Simulation summary

r²SCAN run on orthorhombic HfInAgS₃ (Cmcm, No. 63) finished: calculated VBM–CBM gap = 0.99 eV
HISS+SOC run on rhombohedral ZnRh₂Ba (R3m, No. 160) finished: calculated VBM–CBM gap = 0.00 eV
r²SCAN run on Rb2As3 (Fmmm), neutral Cu interstitial, 30-atom cell, Rb-rich finished: formation energy = 1.50 eV
Hartree-Fock run on AlInSe5 (Cc) (remark: doubtful: it includes the strain energy of another functional's geometry) finished: mixing enthalpy with respect to Cc In₂Se₅ and Cc Al₂Se₅ = 16.17 meV atom⁻¹
HSE run on orthorhombic silver aluminum oxide (AgAlO₂) (Pna2₁, No. 33), Au-for-Ag substitution, 1 in 8 finished: length of lattice vector a = 5.517 Å, b lattice parameter = 6.897 Å, c lattice constant = 5.440 Å, change in cell volume per atom = 0.702 %
mBEEF run on tetragonal zinc aluminum selenide (ZnAl₂Se₄) (P4̄2m, No. 111), Ga-for-Zn substitution, 1 in 8 finished: total spin magnetic moment of the cell = 0.999 μB, largest single-site spin moment (m_max) = 0.286 μB
r2SCAN+rVV10 run on Ba2AgGa3 (Fmmm), Rb substituting for Ba (next to 2 Ag and 10 Ga), 1 in 8 (remark: doubtful: it includes the strain energy of another functional's geometry) finished: substitutional energy = 1.66 eV
BEEF-vdW run on rhombohedral SrGe₂P₂ (R3̄m, No. 166), two-dimensional crystal, 2 layers finished: electron affinity (EA) = 3.99 eV